Relaxed structures from a DFT study of SiHI2 adsorbed on Si-terminated IrSi(011) (axes b < a < c) precovered with 4.4 PF3 per nm²

They can include metastable forms and reference structures, such as a clean host or a free molecule. Learned potentials proposed many of the starting structures, and made any amorphous part.

A slab (F21HI2Ir48P7Si49), relaxed in rev-vdW-DF2 with the first 48 atoms held:
128
Lattice="13.176 0 0 -5.5698 11.9409 0 0 0 25" pbc="T T F"
Si 6.923 2.416 6
Si -0.296 2.818 6
Si 2.237 5.401 6
Si 8.194 5.803 6
Si -2.449 8.386 6
Si 3.507 8.788 6
Si 6.04 11.371 6
Si -1.179 11.774 6
Ir 0.398 0.6 6.788
Ir 4.62 2.107 6.788
Ir 8.888 3.585 6.788
Ir -0.066 5.092 6.788
Ir 4.201 6.571 6.788
Ir 8.423 8.078 6.788
Ir -0.485 9.556 6.788
Ir 3.737 11.063 6.788
Ir 6.696 0.194 7.05
Ir 10.963 1.672 7.05
Ir 2.009 3.179 7.05
Ir 6.277 4.657 7.05
Ir -2.677 6.164 7.05
Ir 1.59 7.643 7.05
Ir 5.812 9.15 7.05
Ir -3.096 10.628 7.05
Si 2.703 0.961 7.837
Si 8.66 1.364 7.837
Si 11.193 3.947 7.837
Si 3.973 4.349 7.837
Si 6.506 6.932 7.837
Si -0.713 7.334 7.837
Si 1.82 9.917 7.837
Si 7.777 10.319 7.837
Si 12.434 0.724 8.916
Si 5.215 1.126 8.916
Si 7.747 3.709 8.916
Si 0.528 4.111 8.916
Si 3.061 6.694 8.916
Si 9.018 7.096 8.916
Si -1.625 9.68 8.916
Si 4.331 10.082 8.916
Ir 10.131 0.415 9.704
Ir 1.222 1.894 9.704
Ir 5.444 3.401 9.704
Ir 9.712 4.879 9.704
Ir 0.758 6.386 9.704
Ir 5.025 7.864 9.704
Ir -3.929 9.371 9.704
Ir 0.339 10.849 9.704
Ir 3.302 0.001 9.918
Ir 7.537 1.498 9.896
Ir -1.377 2.985 9.896
Ir 2.848 4.49 9.911
Ir 7.099 5.961 9.898
Ir -1.84 7.469 9.898
Ir 2.417 8.955 9.896
Ir 6.655 10.455 9.899
Si 3.516 2.276 10.702
Si 9.463 2.68 10.752
Si -1.132 5.226 10.755
Si 4.782 5.66 10.773
Si 7.359 8.208 10.767
Si 0.088 8.634 10.75
Si 2.69 11.185 10.753
Si -4.61 11.644 10.795
Si 6.177 2.46 11.818
Si 8.526 5.15 11.842
Si 3.858 8.101 11.842
Si -0.848 10.986 11.813
Si 5.27 11.395 11.841
Si 0.105 2.055 11.905
Si 1.479 5.389 11.853
Si -3.238 8.423 11.863
Ir 6.887 0.228 12.45
Ir 10.941 1.859 12.473
Ir 2.153 3.198 12.534
Ir 6.26 4.829 12.524
Ir -2.52 6.226 12.491
Ir 1.578 7.798 12.462
Ir 5.97 9.2 12.483
Ir -3.154 10.79 12.517
Ir 4.19 1.233 12.754
Ir 8.303 2.829 13.206
Ir -0.51 4.253 13.16
Ir 3.638 5.806 13.172
Ir 7.98 7.262 13.209
Ir -1.05 8.793 13.184
Ir 3.299 10.239 13.224
Ir 7.419 11.815 13.166
Si 9.112 0.622 13.341
Si 4.408 3.546 13.298
Si 10.305 4.037 13.298
Si -0.261 6.571 13.3
Si 5.633 7.023 13.344
Si 0.966 9.974 13.302
Si 8.213 9.592 13.372
Si 1.927 1.039 13.71
P 6.664 11.708 15.235
I 5.083 0.418 15.292
P -0.51 3.782 15.314
P 3.097 5.632 15.303
P -1.56 8.598 15.325
P 7.783 2.822 15.352
P 8.044 6.816 15.372
P 3.3 9.665 15.361
F 11.059 0.687 15.766
F 6.123 10.33 15.79
F 0.242 2.545 15.94
F 6.379 3.246 15.94
F 2.568 4.249 15.863
F -3.016 8.844 15.889
Si 2.616 0.556 15.969
F 11.274 3.524 16.03
F 6.999 5.817 16.006
F 2.033 6.56 15.999
F -1.309 7.198 16.026
F 4.191 8.513 15.974
F 1.924 9.207 16.006
F 9.325 6.279 16.11
F 7.967 1.477 16.178
F 8.663 3.708 16.307
F -0.005 4.865 16.334
F 7.717 8.022 16.337
H -3.202 11.08 16.338
F 4.256 5.812 16.355
F -0.799 9.443 16.418
F 3.595 10.778 16.434
F 0.025 0.023 16.473
I 2.662 1.741 18.14

A slab (F21HI2Ir48P7Si49), relaxed in rev-vdW-DF2 with the first 48 atoms held:
128
Lattice="13.176 0 0 -5.5698 11.9409 0 0 0 25" pbc="T T F"
Si 6.923 2.416 6
Si -0.296 2.818 6
Si 2.237 5.401 6
Si 8.194 5.803 6
Si -2.449 8.386 6
Si 3.507 8.788 6
Si 6.04 11.371 6
Si -1.179 11.774 6
Ir 0.398 0.6 6.788
Ir 4.62 2.107 6.788
Ir 8.888 3.585 6.788
Ir -0.066 5.092 6.788
Ir 4.201 6.571 6.788
Ir 8.423 8.078 6.788
Ir -0.485 9.556 6.788
Ir 3.737 11.063 6.788
Ir 6.696 0.194 7.05
Ir 10.963 1.672 7.05
Ir 2.009 3.179 7.05
Ir 6.277 4.657 7.05
Ir -2.677 6.164 7.05
Ir 1.59 7.643 7.05
Ir 5.812 9.15 7.05
Ir -3.096 10.628 7.05
Si 2.703 0.961 7.837
Si 8.66 1.364 7.837
Si 11.193 3.947 7.837
Si 3.973 4.349 7.837
Si 6.506 6.932 7.837
Si -0.713 7.334 7.837
Si 1.82 9.917 7.837
Si 7.777 10.319 7.837
Si 12.434 0.724 8.916
Si 5.215 1.126 8.916
Si 7.747 3.709 8.916
Si 0.528 4.111 8.916
Si 3.061 6.694 8.916
Si 9.018 7.096 8.916
Si -1.625 9.68 8.916
Si 4.331 10.082 8.916
Ir 10.131 0.415 9.704
Ir 1.222 1.894 9.704
Ir 5.444 3.401 9.704
Ir 9.712 4.879 9.704
Ir 0.758 6.386 9.704
Ir 5.025 7.864 9.704
Ir -3.929 9.371 9.704
Ir 0.339 10.849 9.704
Ir 7.561 1.519 9.935
Ir -1.38 2.983 9.919
Ir 2.836 4.472 9.882
Ir 7.1 5.973 9.923
Ir -1.836 7.464 9.909
Ir 2.421 8.959 9.895
Ir 6.644 10.458 9.911
Ir -2.275 11.934 9.896
Si 3.55 2.232 10.745
Si 9.521 2.658 10.747
Si 4.721 5.697 10.749
Si 0.089 8.65 10.749
Si -1.132 5.225 10.785
Si 7.329 8.237 10.753
Si 2.687 11.2 10.799
Si -4.604 11.635 10.782
Si 6.098 2.425 11.828
Si 8.639 5.108 11.786
Si 1.476 5.432 11.841
Si 3.868 8.174 11.842
Si -3.188 8.404 11.826
Si -0.831 11.113 11.839
Si 0.044 2.115 11.881
Si 5.247 11.472 11.902
Ir 6.863 0.276 12.538
Ir 2.208 3.223 12.452
Ir 6.209 4.781 12.476
Ir -2.472 6.223 12.53
Ir 1.573 7.853 12.463
Ir -3.106 10.787 12.505
Ir 10.913 1.893 12.608
Ir 5.965 9.261 12.572
Ir 8.31 2.99 12.947
Ir 7.968 7.202 12.909
Ir 4.232 1.3 13.24
Ir -0.457 4.255 13.174
Ir 3.624 5.866 13.17
Ir -1.056 8.819 13.191
Ir 3.315 10.309 13.211
Ir 7.462 11.817 13.197
Si 8.239 9.523 13.321
Si 0.963 10.007 13.324
Si 9.049 0.734 13.437
Si 1.902 1.024 13.373
Si 4.363 3.639 13.438
Si -0.259 6.605 13.362
Si 5.614 7.094 13.374
Si 10.367 4.101 13.661
Si 7.471 4.717 14.496
H 8.154 6.183 14.535
P 4.986 0.807 15.247
P 0.009 3.555 15.212
P 2.92 6.101 15.259
P -1.842 8.818 15.255
P 3.321 10.086 15.427
P 7.095 11.555 15.37
F 1.376 2.858 15.608
F 1.499 6.7 15.63
F 6.31 1.497 15.745
F -2.895 7.728 15.702
F -0.203 11.291 15.755
F -0.899 2.469 15.909
F -2.597 10.061 15.872
F 7.183 10.083 15.975
F 11.354 0.054 16.122
I 9.792 4.315 16.205
F 3.767 7.064 16.172
F 2.171 9.289 16.166
F 3.094 11.448 16.209
F 2.84 4.89 16.267
F 4.538 9.565 16.276
F 0.549 0.242 16.354
F -0.015 4.611 16.381
F -0.809 8.597 16.422
F 4.071 1.198 16.472
I 6.063 4.609 16.578
P 7.841 7.678 17.814
F 8.741 8.899 18.308
F 6.489 8.106 18.542
F 8.337 6.619 18.899

A slab (F21HI2Ir48P7Si49), relaxed in rev-vdW-DF2 with the first 48 atoms held:
128
Lattice="13.176 0 0 -5.5698 11.9409 0 0 0 25" pbc="T T F"
Si 6.923 2.416 6
Si -0.296 2.818 6
Si 2.237 5.401 6
Si 8.194 5.803 6
Si -2.449 8.386 6
Si 3.507 8.788 6
Si 6.04 11.371 6
Si -1.179 11.774 6
Ir 0.398 0.6 6.788
Ir 4.62 2.107 6.788
Ir 8.888 3.585 6.788
Ir -0.066 5.092 6.788
Ir 4.201 6.571 6.788
Ir 8.423 8.078 6.788
Ir -0.485 9.556 6.788
Ir 3.737 11.063 6.788
Ir 6.696 0.194 7.05
Ir 10.963 1.672 7.05
Ir 2.009 3.179 7.05
Ir 6.277 4.657 7.05
Ir -2.677 6.164 7.05
Ir 1.59 7.643 7.05
Ir 5.812 9.15 7.05
Ir -3.096 10.628 7.05
Si 2.703 0.961 7.837
Si 8.66 1.364 7.837
Si 11.193 3.947 7.837
Si 3.973 4.349 7.837
Si 6.506 6.932 7.837
Si -0.713 7.334 7.837
Si 1.82 9.917 7.837
Si 7.777 10.319 7.837
Si 12.434 0.724 8.916
Si 5.215 1.126 8.916
Si 7.747 3.709 8.916
Si 0.528 4.111 8.916
Si 3.061 6.694 8.916
Si 9.018 7.096 8.916
Si -1.625 9.68 8.916
Si 4.331 10.082 8.916
Ir 10.131 0.415 9.704
Ir 1.222 1.894 9.704
Ir 5.444 3.401 9.704
Ir 9.712 4.879 9.704
Ir 0.758 6.386 9.704
Ir 5.025 7.864 9.704
Ir -3.929 9.371 9.704
Ir 0.339 10.849 9.704
Ir 7.535 1.502 9.898
Ir -1.373 2.984 9.882
Ir 2.847 4.487 9.909
Ir 7.1 5.962 9.899
Ir -1.843 7.467 9.895
Ir 2.423 8.951 9.886
Ir 6.654 10.449 9.905
Ir -2.276 11.933 9.909
Si 3.498 2.274 10.71
Si 9.464 2.687 10.728
Si 0.094 8.638 10.723
Si 2.688 11.18 10.744
Si -1.132 5.218 10.754
Si 4.789 5.653 10.76
Si 7.351 8.209 10.779
Si -4.611 11.646 10.795
Si 6.158 2.459 11.831
Si 8.522 5.133 11.843
Si 3.873 8.099 11.844
Si -0.846 11.002 11.825
Si 5.3 11.383 11.837
Si 0.127 2.046 11.928
Si 1.471 5.371 11.853
Si -3.253 8.41 11.865
Ir 6.854 0.217 12.436
Ir 10.946 1.861 12.42
Ir 1.579 7.782 12.434
Ir 6.257 4.821 12.522
Ir -2.524 6.211 12.48
Ir 5.983 9.194 12.525
Ir -3.152 10.783 12.502
Ir 2.148 3.194 12.56
Ir 4.186 1.244 12.706
Ir 3.644 5.801 13.129
Ir -1.037 8.785 13.105
Si 9.097 0.609 13.246
Ir 8.291 2.805 13.174
Ir -0.525 4.24 13.172
Ir 7.991 7.249 13.211
Ir 3.301 10.232 13.199
Ir 7.436 11.817 13.174
Si 10.295 4.018 13.31
Si -0.266 6.558 13.288
Si 0.969 9.978 13.282
Si 4.409 3.518 13.366
Si 5.644 7.01 13.357
Si 8.227 9.592 13.424
Si 1.977 1.001 13.787
P 2.982 5.791 15.22
P 6.53 11.803 15.187
P 7.598 2.556 15.256
P -0.524 3.765 15.334
P 8.143 6.641 15.333
P -1.471 8.699 15.255
F 10.682 0.541 15.438
P 3.275 9.725 15.362
H 4.277 0.145 15.609
F 6.207 3.111 15.735
F 2.222 4.53 15.754
F 1.983 6.842 15.831
F -2.936 8.658 15.817
F 7.437 1.106 15.868
F 7.132 5.578 15.918
F 6.225 10.414 15.879
Si 2.958 0.713 16.03
F 0.493 2.786 16.017
F 11.334 3.164 15.985
F 9.456 6.025 15.961
F 4.126 8.545 15.979
F 1.863 9.352 15.986
F -0.912 7.48 16.091
F -0.87 9.82 16.174
F -0.374 4.963 16.339
F 4.095 5.869 16.329
F 12.766 0.546 16.425
F 8.493 3.155 16.401
F 7.864 7.753 16.413
F 3.603 10.8 16.457
I 3.671 2.508 17.596
I -3.582 11.066 17.697

A slab (F21Ir48P7Si48), relaxed in rev-vdW-DF2 with the first 48 atoms held:
124
Lattice="13.176 0 0 -5.5698 11.9409 0 0 0 25" pbc="T T F"
Si 6.923 2.416 6
Si -0.296 2.818 6
Si 2.237 5.401 6
Si 8.194 5.803 6
Si -2.449 8.386 6
Si 3.507 8.788 6
Si 6.04 11.371 6
Si -1.179 11.774 6
Ir 0.398 0.6 6.788
Ir 4.62 2.107 6.788
Ir 8.888 3.585 6.788
Ir -0.066 5.092 6.788
Ir 4.201 6.571 6.788
Ir 8.423 8.078 6.788
Ir -0.485 9.556 6.788
Ir 3.737 11.063 6.788
Ir 6.696 0.194 7.05
Ir 10.963 1.672 7.05
Ir 2.009 3.179 7.05
Ir 6.277 4.657 7.05
Ir -2.677 6.164 7.05
Ir 1.59 7.643 7.05
Ir 5.812 9.15 7.05
Ir -3.096 10.628 7.05
Si 2.703 0.961 7.837
Si 8.66 1.364 7.837
Si 11.193 3.947 7.837
Si 3.973 4.349 7.837
Si 6.506 6.932 7.837
Si -0.713 7.334 7.837
Si 1.82 9.917 7.837
Si 7.777 10.319 7.837
Si 12.434 0.724 8.916
Si 5.215 1.126 8.916
Si 7.747 3.709 8.916
Si 0.528 4.111 8.916
Si 3.061 6.694 8.916
Si 9.018 7.096 8.916
Si -1.625 9.68 8.916
Si 4.331 10.082 8.916
Ir 10.131 0.415 9.704
Ir 1.222 1.894 9.704
Ir 5.444 3.401 9.704
Ir 9.712 4.879 9.704
Ir 0.758 6.386 9.704
Ir 5.025 7.864 9.704
Ir -3.929 9.371 9.704
Ir 0.339 10.849 9.704
Ir 3.301 0.002 9.895
Ir 7.541 1.505 9.908
Ir -1.38 2.986 9.903
Ir 2.846 4.493 9.909
Ir 7.101 5.966 9.899
Ir -1.837 7.465 9.904
Ir 2.419 8.95 9.905
Ir 6.65 10.452 9.897
Si 3.514 2.278 10.706
Si 9.472 2.679 10.771
Si -1.128 5.23 10.782
Si 4.781 5.663 10.783
Si 7.351 8.21 10.763
Si 0.105 8.625 10.763
Si 2.687 11.19 10.757
Si -4.614 11.65 10.765
Si 6.203 2.484 11.83
Si 8.549 5.143 11.846
Si -3.199 8.413 11.844
Si -0.801 11.049 11.828
Si 5.298 11.422 11.849
Si 0.079 2.143 11.871
Si 1.459 5.46 11.881
Si 3.867 8.098 11.862
Ir 6.88 0.247 12.476
Ir 10.949 1.881 12.516
Ir 6.283 4.859 12.526
Ir -2.508 6.231 12.522
Ir 1.576 7.834 12.542
Ir 5.991 9.216 12.502
Ir -3.115 10.81 12.468
Ir 2.155 3.266 12.563
Ir 4.21 1.302 12.746
Ir 8.294 2.825 13.236
Ir -0.501 4.297 13.195
Ir 3.652 5.835 13.191
Ir 8.016 7.273 13.205
Ir -1.042 8.859 13.193
Ir 3.329 10.252 13.186
Ir 7.454 11.829 13.168
Si 9.125 0.632 13.328
Si 4.445 3.572 13.319
Si 8.227 9.6 13.318
Si 0.984 10.029 13.344
Si 1.917 1.05 13.373
Si 10.305 4.048 13.37
Si -0.284 6.632 13.414
Si 5.671 7.033 13.378
P -1.665 9.382 15.239
P 7.521 2.555 15.297
P 8.341 6.767 15.323
P 3.441 9.791 15.342
P 7.023 11.734 15.337
P -0.398 3.851 15.356
P 3.238 5.719 15.358
F -1.271 10.825 15.742
F 7.181 1.098 15.818
F 6.192 3.232 15.825
F -3.151 9.385 15.795
F 9.788 6.549 15.923
F 0.5 2.725 15.999
F 2.743 4.369 16.019
F 7.664 5.501 15.975
F 4.343 8.661 15.975
F 6.519 10.389 16
F 11.587 0.771 16.054
F 11.437 3.517 16.133
F 2.246 6.694 16.095
F 2.099 9.436 16.11
F 0.653 0.007 16.297
F 0.043 5.042 16.294
F 4.488 5.927 16.301
F 3.867 10.972 16.297
F 7.829 7.814 16.384
F -1.019 8.567 16.426
F 8.473 2.961 16.481
